{"formula": "HfTaGa", "sg": "Ima2", "xc": "PBEsol", "electrical resistivity at 300 K [uOhm cm]": 36.0}
{"formula": "tetragonal BaMg2Cu2", "sg": "No. 139", "xc": "r2SCAN+SOC", "average volume per atom [Å³ per atom]": 23.6}
{"formula": "Cd4HgTe5", "sg": "I-4", "xc": "r2SCAN", "average volume per atom [Å³ per atom]": 35.3}
{"formula": "monoclinic CdSnBiSb", "sg": "No. 8", "xc": "PBEsol", "average volume per atom [Å³ per atom]": 36.1}